DFT results

MgAl2 [Cmmm, No. 65], (010)-oriented surface, slab thickness = 18.9 Å by EAM (force field) -> surface energy 0.72 J/m²
sodium hexafluorobismuthate (NaBiF6) [Fm-3m, No. 225], (001)-oriented surface, slab thickness = 13.0 Å by GGA-PBEsol -> surface energy 0.08 J/m²
SrNi2As2 [I4/mmm, No. 139], point defect Ni_As (q = 0), biaxially strained by +3% in the (001) plane (ordered-cell indices), supercell of 25 atoms by GGA-PBE -> density of states within about 0.4 eV of the Fermi level 0.669 states/eV per atom
Ga4PAs2Sb [Pmm2, No. 25] by DFT-LDA -> energy of formation -0.26 eV per atom
cubic gallium nitride by PW91 -> calculated smallest direct gap 1.792 eV [expt.: band gap = 3.3 eV (cubic)]
molybdenum diselenide (MoSe2), point defect Mo_Se (q = 0) in a sheet, supercell of 36 atoms at an in-plane biaxial strain of -1% by GGA-PBE (remark: doubtful) -> electron affinity 4.43 eV
In2Ga2Se3Te [Pm, No. 6], 2D form, 1L by r²SCAN+rVV10 (remark: doubtful) -> ionization potential 5.56 eV
Ge5SiN8 [R-3m, No. 166], point defect V_N (q = 0) (next to 3 Ge and 1 Si), periodic cell with 28 atoms by GGA-PBEsol -> mean outward shift of the defect site's first shell of neighbours -0.004 Å, largest shift of a host atom 0.159 Å
Ga3AsSbP [Cm, No. 8] by PBE+D3 -> calculated band gap 0.34 eV
B2 iron monoaluminide, (110)-oriented surface, slab thickness = 4.1 Å by GGA-PBEsol -> work function 4.29 eV
Rb6ClBr5 [C2/m, No. 12] by PET-MAD-S 1.6 (machine-learned potential) -> volume 34.7 Å³ per atom
Ga4TeSe3 [P3m1, No. 156], point defect V_Ga (q = 0) (site 4 of 4), periodic cell with 32 atoms by DFT-LDA (remark: doubtful) -> net spin moment of the cell 0.222 μB, largest spin moment on one atom 0.058 μB